amorphous InGaZnO4 (cooled at 270 K/ps), O atom (bonded to 1 Ga and 2 Zn; 2.92 Å from the defect) at interstitial H (charge -1; as H on metal; nearest metals Zn at 1.6 Å, In at 1.8 Å, Zn at 3.0 Å, Ga at 3.2 Å and In at 3.3 Å)
functional: HSE06 on r2SCAN geometries
remark: such values missed their lab check; a learned potential made the glass; usually not the lowest form at this charge; includes a lasting rearrangement of the glass
nuclear quadrupole coupling constant C_Q of ¹⁷O: -4.75 MHz